Simulation summary

Calculations on Mn2P2S7 [C2] (at 300 K) with DFT-r2SCAN yield a κ_L,a of 2.4 W/m·K, a κ_ph ∥ b of 1.9 W/m·K and a κ_L,c of 2.2 W/m·K. Calculations on mobile holes (h⁺) in low-temperature La2WO6 with r2SCAN + spin-orbit coupling (remark: The holes are so heavy that they may hop rather than move in bands, which the calculation assumes) yield a Seebeck coefficient α for a doping density of 1e+18/cm³ at room temperature of 723 μV/K, a Seebeck coefficient α for a doping density of 1e+19/cm³ at room temperature of 524 μV/K, a Seebeck coefficient α for a doping density of 1e+20/cm³ at room temperature of 326 μV/K and a Seebeck coefficient α for a doping density of 1e+21/cm³ at room temperature of 123 μV/K. With r2SCAN+U, we obtain for MnCrSb2O8 [Cmmm] (remark: without LO-TO splitting) a highest phonon wavenumber at q = 0 (without LO–TO splitting) of 761 cm^-1. Calculations on n-type carriers in wurtz-kesterite Ag2CdSnS4 with HSE06 + spin-orbit coupling yield a Seebeck coefficient α for a doping density of 1e+18/cm³ at 600 K of -363 μV/K, a Seebeck coefficient α for a doping density of 1e+19/cm³ at 600 K of -179 μV/K and a Seebeck coefficient α for a doping density of 1e+20/cm³ at 600 K of -57 μV/K. With r2SCAN and r2SCAN+rVV10, we obtain for SeS [C2, monoclinic] (remark: signs depend on the cell's orientation) an EO coefficient r61 of 0.94 pm/V and an EO coefficient r32 of -0.14 pm/V. Calculations on CaB2O4 [Pbcn, orthorhombic] with DFT-r2SCAN yield a vibrational frequency with the highest IR intensity of 1421 cm^-1, an IR intensity of the most intense mode of 2358 km/mol, a total infrared absorption intensity of 5941 km/mol and a largest ω_LO among the polar modes of 1603 cm^-1. Calculations on orthorhombic FeTe2 (calculated at 600 K) with DFT-r2SCAN yield a third- to second-order force ratio F_3/F_2 in percent at classical thermal displacements of 17, a percent 4-phonon contribution to τ⁻¹ of heat-carrying phonons of 6 and a percentage contribution of tunneling to thermal conductivity of 1. Calculations on CdZn4O5 [I-4m2, tetragonal] with DFT-r2SCAN (remark: signs depend on the cell's orientation) yield an e15 coefficient of -1.03 C/m² and an e31 coefficient of -0.82 C/m². Calculations on Ca3InP3 [Pnma, orthorhombic] with HSE06 + spin-orbit coupling yield a n_i(900 K) of 1.9e+15 cm^-3. With r2SCAN+U, we obtain for rhombohedral CoZrF6 a centroid of the Co-projected phonon DOS of 222 cm^-1, a centroid of the Zr-projected phonon DOS of 243 cm^-1 and a centroid of the F-projected phonon DOS of 279 cm^-1. With r2SCAN and r2SCAN+rVV10, we obtain for MgCdSeS [P3m1, trigonal] a largest electro-optic tensor element r_ij of 1.77 pm/V, a largest product of the cubed refractive index and the Pockels coefficient of 19.3 pm/V and a highest n³r normalized by the relative permittivity in the field direction of 2.51 pm/V. Calculations on Ca5As3 [P63/mcm, hexagonal] with r2SCAN+rVV10 (remark: without LO-TO splitting) yield a highest phonon wavenumber at q = 0 (without LO–TO splitting) of 272 cm^-1.